hybrid DFT (HSE06) run on NaMgSb (space group Pnma) finished: calculated band gap = 1.74 eV
hybrid DFT (HSE06) run on LiI (space group Fm-3m) finished: calculated band gap = 5.31 eV [measured: band gap 6.1 eV (NaCl structure)]